At the HSE03 level, the (100) surface of Ga3Al2As5 in I-4m2 (4.0 Å film) shows an electron affinity of 3.48 eV.